SrYF5 (space group #15) / BSE on r2SCAN / X-ray linear dichroism (XLD) at the fluorine K edge 1.06 Mb / BSE depth of the lowest-energy F K-edge XAS peak below the CBM 2.6 eV